Cd2Hg2S3Se (space group No. 25) was studied in PBEsol, where its average volume per atom equals 26 Å³ per atom. Within EAM (force field), Ta4Mo (space group No. 166) (remark: without LO-TO splitting) is found to have a top zone-centre optical mode of 186 cm-1.